rhombohedral NaCdBr$_{3}$ (sodium cadmium bromide) (R-3, No. 148) | HLE17 (remark: doubtful) | m$_{h}$* (harmonic average over directions): 2.069 mₑ
monoclinic C$_{7}$H$_{8}$Cl$_{2}$O$_{4}$ (C2, No. 5) | r2SCAN+D3(BJ)-ATM (remark: doubtful) | m$_{h}$* (harmonic average over directions): 8.241 mₑ
triclinic SeS (P1, No. 1), biaxial ε$_{∥}$ = +2%, (001) plane | r2SCAN+D3(BJ) (remark: doubtful: it relaxed to a cell whose proportions differ from the given one's by over 8%) | m$_{h}$* (harmonic average over directions): 0.621 mₑ | strain energy: 0.851 meV per atom | average in-plane stress (σ$_{xx}$ + σ$_{yy}$)/2 (tensile > 0): 0.342 GPa
r-BN (R3m), at 6 GPa | optB88-vdW (remark: doubtful) | m$_{h}$* (harmonic average over directions): 0.909 mₑ
α-Si$_{3}$N$_{4}$ (P31c, No. 159) | GFN1-xTB (tight binding) (remark: doubtful) | m$_{h}$* (harmonic average over directions): 2.492 mₑ
monoclinic Ca$_{2}$Lu$_{3}$ScO$_{8}$ (calcium lutetium scandium oxide) (Cm, No. 8) | r²SCAN (remark: doubtful) | m$_{h}$* (harmonic average over directions): 1.427 mₑ
orthorhombic PbCd$_{3}$SeTe$_{3}$ (Pmm2, No. 25), biaxial ε$_{∥}$ = +1%, (001) plane | WC (remark: doubtful) | m$_{h}$* (harmonic average over directions): 0.804 mₑ
rhombohedral LiNdSe$_{2}$ (lithium neodymium selenide) (R-3m, No. 166) | r²SCAN | m$_{h}$* (harmonic average over directions): 0.729 mₑ | G$_{Hill}$: 19.51 GPa | Young's modulus (Voigt–Reuss–Hill average): 50.12 GPa | elastic stiffness coefficient c$_{11}$: 74.27 GPa | elastic stiffness coefficient c$_{12}$: 16.91 GPa | elastic stiffness coefficient c$_{13}$: 27.36 GPa
In2LaNaI6 (R3), -4.5% strain applied along the [0001] axis | GGA-PBEsol | m$_{h}$* (harmonic average over directions): 1.381 mₑ | strain energy: 2.053 meV per atom | uniaxial stress σ (positive in tension): -0.307 GPa
ilmenite-type MgGeO$_{3}$, +0.5% axial strain in the [0001] direction | r²SCAN | m$_{h}$* (harmonic average over directions): 1.854 mₑ | strain energy: 0.149 meV per atom | uniaxial stress σ (positive in tension): 1.417 GPa
Pb3O4 (Pbam), +1% biaxial strain in the (001) plane | r2SCAN+rVV10 | m$_{h}$* (harmonic average over directions): 0.482 mₑ | strain energy: 1.003 meV per atom | average in-plane stress (σ$_{xx}$ + σ$_{yy}$)/2 (tensile > 0): 0.918 GPa
Ta2SnO6 (C2/m), -2.4% biaxial strain in the (001) plane, other dimensions held | r²SCAN | m$_{h}$* (harmonic average over directions): 1.539 mₑ | strain energy: 16.93 meV per atom | average in-plane stress (σ$_{xx}$ + σ$_{yy}$)/2 (tensile > 0): -7.657 GPa
tetragonal ordered Cd$_{0.8}$Zn$_{0.2}$Se (I-4, No. 82), biaxial ε$_{∥}$ = -3.6%, (001) plane | r²SCAN | m$_{h}$* (harmonic average over directions): 0.233 mₑ | strain energy: 12.35 meV per atom | average in-plane stress (σ$_{xx}$ + σ$_{yy}$)/2 (tensile > 0): -1.958 GPa
cubic KNbO$_{3}$, under an applied pressure of 8 GPa | WC (remark: doubtful) | m$_{h}$* (harmonic average over directions): 1.415 mₑ
cubic GeHfO$_{3}$ (Pm-3m, No. 221), under an applied pressure of 9 GPa | MS-PBEl (remark: doubtful) | m$_{h}$* (harmonic average over directions): 1.553 mₑ
rhombohedral F (R-3m, No. 166), under an applied pressure of 8 GPa | r2SCAN+D3(BJ) (remark: doubtful: two programs disagree under rVV10) | m$_{h}$* (harmonic average over directions): 2.566 mₑ